PET-OMat-S (machine-learned potential) predicts that Au<sub>6</sub>CdAs in Pmm2 has a wavenumber of the lowest-lying optical phonon at the Brillouin zone centre (negative if imaginary) of -51.31 1/cm.

SevenNet-l3i5 (machine-learned potential) gives Ba<sub>2</sub>HfGeO<sub>6</sub> in P4/mmm (remark: without LO-TO splitting) a highest-frequency Γ mode without LO–TO splitting of 638 1/cm.

r²SCAN-L predicts that HfPd<sub>8</sub> in I4/mmm has a density of states within about 0.2 eV of the Fermi energy of 0.909 states/eV per atom.

HSE06+D3 gives TiSnPtS<sub>6</sub> in R3 (biaxially strained by -1% in the (0001) plane) a V/N of 20.8 Å³ per atom.